First-principles data

r2SCAN+rVV10 gives Tl2GeAs2S6 (space group P-3, #147) a mean net atomic charge of Tl from Bader analysis of 0.65 e, a mean net atomic charge of Ge from Bader analysis of 1.39 e, a mean net atomic charge of As from Bader analysis of 0.81 e and a mean net atomic charge of S from Bader analysis of -0.72 e.
r²SCAN predicts that Ca2InSn (space group Fm-3m) has a cell volume per atom of 28.4 A^3/atom.